- Al2O3/Al0.25Ga0.75N(0001) interface with a nearby nitrogen vacancy, 1.5 Å into the Al0.25Ga0.75N from interface 1, the Ga face, (0001), of Al0.25Ga0.75N against Al2O3: HISS (remark: one site in one model; a metastable level in HSE06; the defect moves or rebonds away from this site; includes a wider rearrangement of the stack; an unsure charge correction; the same calculation in HSE06 missed its lab check) (+2/+1) charge transition level above the VBM of Al0.25Ga0.75N 2.14 eV
- Si_Ga near the Si3N4/Al0.25Ga0.75N polar-face interfaces, 3.2 Å into the Al0.25Ga0.75N from interface 1, the metal face, (0001), of Al0.25Ga0.75N against Si3N4: HSE06 (remark: one site in one model; one charge is only metastable; this method missed its lab check) (0/-1) charge transition level above the VBM of Al0.25Ga0.75N 3.82 eV